{"formula": "RbFe2Bi2", "sg": "I4/mmm", "case": "spins ferromagnetic", "xc": "PBEsol", "DOS within ~0.4 eV of EF [states/eV per atom]": 0.525, "electron spin polarization in an energy window around EF [%]": 0.85, "largest on-site spin moment [μ_B]": 2.252}